PET-OMat-S (machine-learned potential) gives hexagonal ZrN [#194] (+0.75% shear strain between [11-20] and [0001]) an energy relative to the unstrained cell of 0.249 meV/atom and a shear stress of 0.859 GPa.
PET-OMat-S (machine-learned potential) gives tetragonal TlAlF4 [#140] (+0.75% biaxial strain in the (110) plane) an energy relative to the unstrained cell of 0.615 meV/atom and a mean in-plane stress, positive in tension of 0.875 GPa.
EAM (force field) predicts that orthorhombic TiTaW [#74] (-3.6% uniaxial strain along [001]) has an energy relative to the unstrained cell of 11.52 meV/atom and a uniaxial stress, positive in tension of -5.523 GPa.
MACE-MPA-0 (machine-learned potential) gives orthorhombic SiO2 [#33] (-3% uniaxial strain along [001]) an energy relative to the unstrained cell of 2.741 meV/atom and a uniaxial stress, positive in tension of -1.947 GPa.
CHGNet 0.3.0+D3(BJ) (machine-learned potential) predicts that orthorhombic Cd2MnS3 [#44] (+2.25% uniaxial strain along [010], other dimensions held) has an energy relative to the unstrained cell of 2.070 meV/atom and a uniaxial stress, positive in tension of 1.349 GPa.
rev-vdW-DF2 predicts that monoclinic AlP2N3 [#12] (-1% biaxial strain in the (001) plane) has an energy relative to the unstrained cell of 0.663 meV/atom and a mean in-plane stress, positive in tension of -0.251 GPa.
SevenNet-l3i5 (machine-learned potential) predicts that rhombohedral Ba4HfO6 [#167] (+1% uniaxial strain along [0001]) has an energy relative to the unstrained cell of 0.977 meV/atom and a uniaxial stress, positive in tension of 1.645 GPa.
PET-OMat-S (machine-learned potential) gives trigonal GeSi3C3Sn [#156] (-1.2% biaxial strain in the (11-20) plane) an energy relative to the unstrained cell of 3.608 meV/atom and a mean in-plane stress, positive in tension of -3.491 GPa.
DFT-PBEsol gives hexagonal AgCuAl2 [#187] (-1.5% biaxial strain in the (0001) plane, other dimensions held) (remark: doubtful) an energy relative to the unstrained cell of 5.615 meV/atom.
DFT-PBEsol predicts that tetragonal NbP [#109] (+2% uniaxial strain along [001], other dimensions held) has an energy relative to the unstrained cell of 4.758 meV/atom and a uniaxial stress, positive in tension of 5.275 GPa.
rVV10 gives MoSeTe [P-6m2] (-3% biaxial strain in the (0001) plane) an energy relative to the unstrained cell of 23.15 meV/atom and a mean in-plane stress, positive in tension of -5.478 GPa.
rigid-ion Morse (force field) gives Ba2ZrTiO6 [P4mm] (-1% biaxial strain in the (110) plane) (remark: doubtful) an energy relative to the unstrained cell of 2.653 meV/atom and a mean in-plane stress, positive in tension of -3.155 GPa.
PET-OMat-S (machine-learned potential) predicts that orthorhombic MgMnF4 [#65] (+1% uniaxial strain along [010]) has an energy relative to the unstrained cell of 0.551 meV/atom and a uniaxial stress, positive in tension of 1.406 GPa.
PET-OMat-S (machine-learned potential) gives monoclinic MnFe3 [#12] (+1.5% uniaxial strain along [001]) (remark: doubtful) an energy relative to the unstrained cell of 0.770 meV/atom and a uniaxial stress, positive in tension of 1.432 GPa.
PET-OMat-S (machine-learned potential) gives monoclinic NiFe [#12] (+3% uniaxial strain along [010]) an energy relative to the unstrained cell of 6.264 meV/atom and a uniaxial stress, positive in tension of 5.555 GPa.
DFT-PBE gives rhombohedral Al2O3 [#160] (+1.5% uniaxial strain along [11-20], other dimensions held) (remark: doubtful) an energy relative to the unstrained cell of 2.137 meV/atom.